DFT results

## Bi2In4PSb [No. 82]
GGA-PBEsol results
wavenumber of the lowest-lying optical phonon at the Brillouin zone centre (negative if imaginary): 28.28 cm^-1

## MgPt2Si2Sr [No. 164]
HSE06 results
wavenumber of the lowest-lying optical phonon at the Brillouin zone centre (negative if imaginary): 74.66 cm^-1

## famatinite-type In0.75Ga0.25As
GGA-PBEsol results
wavenumber of the lowest-lying optical phonon at the Brillouin zone centre (negative if imaginary): 52.42 cm^-1
κ_l,avg (300 K): 15.29 W m-1 K-1
κ_L (⊥ c, 300 K): 15.58 W m-1 K-1
c-axis lattice thermal conductivity at 300 K: 14.72 W m-1 K-1
isotropic average of the lattice thermal conductivity tensor at 300 K in the absence of isotopic disorder: 15.32 W m-1 K-1
measured: In0.75Ga0.25As (alloy, F-43m): thermal conductivity 0.08 W/(cm K) (polycrystal, 300 K)

## CaPt2SnTi [No. 119], fixed CaTiPt2Al cell
PET-MAD-S 1.6 (machine-learned potential) results
wavenumber of the lowest-lying optical phonon at the Brillouin zone centre (negative if imaginary): 91.83 cm^-1

## Mo4IrPt3 [Amm2]
GGA-PBEsol results
wavenumber of the lowest-lying optical phonon at the Brillouin zone centre (negative if imaginary): 103.3 cm^-1
λ_ep: 0.321
electron MFP at 300 K: 7.903 nm

## NbS3TeTi [No. 156]
r2SCAN+D3(BJ) results
wavenumber of the lowest-lying optical phonon at the Brillouin zone centre (negative if imaginary): 26.16 cm^-1

## AsGaIn3P3 [No. 6], (001) in-plane biaxial strain of -1.5%
HSE06 results
wavenumber of the lowest-lying optical phonon at the Brillouin zone centre (negative if imaginary): 58.53 cm^-1

## Ag3F7Hf [No. 8]
r²SCAN results
wavenumber of the lowest-lying optical phonon at the Brillouin zone centre (negative if imaginary): 19.81 cm^-1

## Be3ZnSeTe3 [Pm]
GGA-PBEsol results
wavenumber of the lowest-lying optical phonon at the Brillouin zone centre (negative if imaginary): 53.41 cm^-1

## Al2As2GaInSb2 [No. 6]
GGA-PBEsol results
wavenumber of the lowest-lying optical phonon at the Brillouin zone centre (negative if imaginary): 37.99 cm^-1

## BrF4Ge4I3 [No. 8]
rVV10 results
wavenumber of the lowest-lying optical phonon at the Brillouin zone centre (negative if imaginary): 31.04 cm^-1

## RbSr3ZnPAs2 [Pmm2]
GGA-PBEsol results
wavenumber of the lowest-lying optical phonon at the Brillouin zone centre (negative if imaginary): -41.64 cm^-1

## AgInSn [No. 131]
PET-MAD-S 1.6 (machine-learned potential) results
wavenumber of the lowest-lying optical phonon at the Brillouin zone centre (negative if imaginary): 42.64 cm^-1

## NaAgAl2S4 [I-4], -2% biaxial strain in the (001) plane
HISS results
wavenumber of the lowest-lying optical phonon at the Brillouin zone centre (negative if imaginary): 63.99 cm^-1

## Al3Ca3CoCu2Sr3 [No. 8], 2 GPa
GGA-PBEsol results
wavenumber of the lowest-lying optical phonon at the Brillouin zone centre (negative if imaginary): 64.12 cm^-1

## MgIn2Se4 [I-42m], +1.6% biaxial strain in the (110) plane
GGA-PBEsol results
wavenumber of the lowest-lying optical phonon at the Brillouin zone centre (negative if imaginary): 62.19 cm^-1

## RbAgAu2Se2 [C2/m], on the lattice of CsAgAu2Se2
r²SCAN results
wavenumber of the lowest-lying optical phonon at the Brillouin zone centre (negative if imaginary): 33.16 cm^-1
direction-averaged optical dielectric constant: 4.992
directionally averaged long-wavelength refractive index: 2.234

## chalcopyrite As2GeZn [No. 122]
r²SCAN results
wavenumber of the lowest-lying optical phonon at the Brillouin zone centre (negative if imaginary): 74.74 cm^-1

## CSn7 [No. 25], under uniaxial strain of +1.5% in the [001] direction
r²SCAN results
wavenumber of the lowest-lying optical phonon at the Brillouin zone centre (negative if imaginary): 37.76 cm^-1

## BeHg4STe4 [Imm2]
PET-MAD-S 1.6 (machine-learned potential) results
wavenumber of the lowest-lying optical phonon at the Brillouin zone centre (negative if imaginary): -134.5 cm^-1

## PtSSe [No. 164]
HSE06+D3(BJ) results
remark: doubtful: it relaxed to a cell whose proportions differ from the given one's by over 8%
wavenumber of the lowest-lying optical phonon at the Brillouin zone centre (negative if imaginary): 47.81 cm^-1

## As2Ba3H3SbZn3 [No. 146]
GGA-PBEsol results
wavenumber of the lowest-lying optical phonon at the Brillouin zone centre (negative if imaginary): 74.88 cm^-1

## Ga2Al2P3As [P3m1], on the lattice of Ga2Al2P3Sb
PET-OMAD-S (machine-learned potential) results
wavenumber of the lowest-lying optical phonon at the Brillouin zone centre (negative if imaginary): 54.36 cm^-1

## AsSb3 [No. 166]
SevenNet-l3i5 (machine-learned potential) results
wavenumber of the lowest-lying optical phonon at the Brillouin zone centre (negative if imaginary): 47.51 cm^-1